First-principles data

We ran r²SCAN on fluorine on the oxygen site (FO) (site 1 of 3) in Fe₄Sr₄O₁₁ (Cmmm, no. 65) (1 in 22) (remark: not the ground state) and found that its lattice constant a is 7.645 Å, its lattice parameter b is 10.96 Å, its c-axis lattice parameter is 5.467 Å, its mean dopant-site bond length (CN = 2) is 2.163 Å and its ΔV/V (per-atom volumes) is -0.002 %.